Computed values

## atomic O adsorbed on bare Ir(111), coverage 0.98 per nm²
r2SCAN+rVV10 results
shortest bond from adsorbate O to surface Ir: 2.03 angstrom